Computed values

Calculations on diffusion of the pair of substitutional Cl and a vacancy on Al sites in bulk θ-CuAl2 with DFT-PBEsol (remark: the same calculation in r2SCAN missed its lab check) yield a migration barrier of 1.16 eV.
Calculations on substitutional Ir in diamond (carbon) (net spin 1 μB at charge 0 and 0 μB at charge -1) with DFT-HSE06 (remark: such barriers missed their lab check, and real ones can be far lower) yield a Marcus capture barrier (electron capture at charge 0) of 0.58 eV.
With HSE06-D3(BJ)//r²SCAN+rVV10, we obtain for the reaction In(CH3)3(g) → In(CH3)2* + CH3* (dissociative adsorption) at two bonded surface atoms (bare Ge and bare Ge) on Ge(110) surface with all other surface sites capped by H (1.36 nm² cell) (remark: r2SCAN+rVV10 missed its lab check on barriers) an activation barrier (from the adsorbed state) of 0.10 eV, a transition-state energy (relative to the separated reactants) of -0.72 eV, a reverse barrier of 1.96 eV and an overall barrier (largest rise from any state to a later one) of 0.10 eV.
Calculations on a Fe dopant on an Y site in cubic yttrium oxide (on the Y site with 6 O neighbours at a mean 2.28 Å, net spin 3 μB at charge +2 and 4 μB at charge +1) with DD-r²SCAN yield a transition level above valence band (+2/+1) of 0.97 eV and a transition level below conduction band (+2/+1) of 5.85 eV.
Calculations on gaseous Mn(C12H28NP2S2)2 (C12H28NP2S2 has SMILES CC(C)P(=S)(N=P([S-])(C(C)C)C(C)C)C(C)C) (from the crystal with space group P-1, 2 formula units per primitive cell) with rev-vdW-DF2 yield a dipole moment of 0.11 D and a mean Mn-S bond length of 2.399 Å.
With PBEsol + Landauer transport, we obtain for Ni-site Co in the Σ5 (210)/[001] symmetric tilt GB of NiAl with the CsCl structure (2.73 solute atoms per nm²) (remark: the same calculation in r2SCAN missed its lab check on pure metals' clean boundaries; the solute hardly binds there; the solute's site lies off the boundary plane; what a magnetic solute adds depends strongly on the functional; the functionals differ on the solute's moment; may not be converged; its magnetic state is unsure) a specific resistance of one spin channel alone (spin up) of 1.83 fΩ m² and a specific resistance of one spin channel alone (spin down) of 1.83 fΩ m².
Calculations on gaseous ScCl3(SMe2) (name: trichloro(dimethyl sulfide)scandium) with CCSD(T)//ωB97X-D3(BJ) (remark: not checked against measurements) yield a vertical ionization energy of 10.82 eV, an adiabatic ionization energy of 9.71 eV, a vertical electron affinity of 0.02 eV, an adiabatic electron affinity of 0.65 eV and an anion vertical detachment energy of 1.25 eV.
With DD-r²SCAN, we obtain for N on O's site in anatase TiO2 in I41/amd (net spin 0 μB at charge +5 and 1 μB at charge +4) (remark: it has rearranged away from the named sites; one charge is never the lowest (negative U); such barriers missed their lab check, and real ones can be far lower) a Marcus capture barrier (electron capture at charge +5) of 0.01 eV.